Calculated properties

With DFT (r2SCAN), we obtain for Na4BaSb2 in R-3m (constrained to the Na4BaAs2 lattice) a lowest q = 0 optical phonon frequency ν_opt (minus sign if imaginary) of 45.21 cm^-1.